DFT results

At the PET-OMat-S (machine-learned potential) level, neutral V_{Te} in SnCdSeTe [R3m, No. 160] (pure-element reservoirs, 28-atom supercell) shows an E_f of 1.35 eV.
According to PBE+D3(BJ), a nanosheet of NbSSe [P-3m1, No. 164] (thickness 1 layer) has a cleavage energy of 0.54 J m⁻².
According to SevenNet-l3i5 (machine-learned potential), Bi_{Te} in wurtzite magnesium telluride [P63mc, No. 186] (-0.5% (0001) epitaxial strain, dopant fraction 1/18) has a substitutional energy of 1.75 eV.
At the PBE level, a (001)-oriented Au3Cd2 surface [C2/m, No. 12] (d_slab = 14.2 Å) (remark: doubtful: it includes the strain energy of another functional's geometry) shows a surface formation energy of 0.63 J m⁻².